First-principles data

Ba4PbBi5 (C2/m, No. 12) | r2SCAN+rVV10 | formation energy -0.92 eV atom⁻¹
NaAlSn4Ge (P1, No. 1), temperature: 300, mass of: Na, mass: 39.0 | Boltzmann equation in r2SCAN+rVV10, with Na's mass set to 39 | Tr(κph)/3 at T = 300 K from the phonon Boltzmann equation at the r2SCAN level, with one atomic species assigned a different mass 1.73 W/(m K) | largest principal value of the r2SCAN BTE lattice thermal conductivity tensor at 300 K with the mass of one element artificially altered 1.90 W/(m K) | κ_lat along the lowest-conductivity axis (T = 300 K, BTE, r²SCAN, mass of one atomic species changed) 1.45 W/(m K) | κL,max/κL,min at 300 K (r²SCAN, BTE, mass of one element modified) 1.31 | orientationally averaged lattice thermal conductivity κl at 300 K with monoisotopic elements and mass substitution on one species (Peierls–Boltzmann equation, r2SCAN) 1.75 W/(m K) | mean phonon Γ/ω at 300 K (r2SCAN BTE, atomic mass of one species altered) 2.34 %
DyCuO3 (Pnma, No. 62) | r2SCAN+U | formation energy -2.32 eV atom⁻¹
Na2In2Bi2Sb5As (Pmn21, No. 31) | AMSET without the carriers' screening of phonons (r2SCAN's bands fitted to HSE06's, with spin-orbit coupling) | AMSET electron drift mobility at T = 600 K 39 cm²/Vs | AMSET-predicted Seebeck coefficient α at 600 K for 10¹⁹ cm⁻³ electron doping -385 μV K⁻¹ | μe (AMSET, 600 K, second-best axis) 45 cm²/Vs | electron POP scattering rate at 600 K (undoped crystal) 76.7 per ps | fraction of electron scattering due to polar phonons in the pure crystal at 600 K 83 % | n-type electrical conductivity from AMSET at a carrier density of 10¹⁹ cm⁻³ and T = 600 K 57 S/cm
manganese silicide (P4/mmm, No. 123) | r2SCAN | site magnetic moment (max.) 1.71 Bohr magnetons | spontaneous magnetization 0.00 T | magnitude of the spin polarisation P at the Fermi energy 0.00 % | min(E_non-FM) − EFM -66 meV per magnetic atom [experimental value: MnSi (B20, P213): ordered moment = 0.4 μB (for Mn, approximate, helical ordered state), saturation magnetisation = 0.205 T (bulk)]
La2ZrSe5 (Pnma) | r2SCAN+rVV10 | r2SCAN-BTE phonon thermal conductivity at 300 K, maximised over all directions 1.99 W/(m K)
Zr2Ag5B2 (P-3m1, No. 164) | r2SCAN | K0 110 GPa
SrBi2Nb8O8F32 (P2, No. 3) | r2SCANh | calculated energy gap 5.75 eV
ReOsGaGe2 (I4mm, No. 107) | r2SCAN+rVV10 | magnetic moment per atom 0.00 μ_B/atom
InSbS3(001) (P21/m, No. 11) | r2SCAN+rVV10 | IP 6.13 eV
TiGe2O6 (C2/c) | r2SCAN | calculated energy gap 3.81 eV
BaZn5 (P6/mmm, No. 191) | r2SCAN | electrical resistivity of a square nanowire 8 nm wide at 300 K (r2SCAN) 26.6 μΩ-cm
ZrSn2O6 (Pnnm) | HSE06 | calculated Eg^dir 3.61 eV | calculated fundamental gap including spin–orbit effects 3.61 eV
ordered Hf0.5Zr0.5O2 (Cmmm, No. 65), temperature: 300 | r2SCAN | r2SCAN BTE lattice thermal conductivity along c at 300 K 27.82 W/(m K)
Hf2IrAl3(10-14) (R-3m, No. 166) | r2SCAN | surface energy γ 2.14 J/m²
Be2PN3 (Cmc21, No. 36) | HSE06 | calculated energy gap 6.34 eV